compound  space group  case  theory  formation energy [eV]
Ti2ZnGa  #123  neutral gallium antisite on the titanium site, supercell size: 32 atoms, reference: pure elements  PET-MAD-S 1.6 (machine-learned potential)  0.49